* BaPb2BrF5 (space group #129): r2SCAN meta-GGA effective hole mass parallel to the ab plane 1.5 mₑ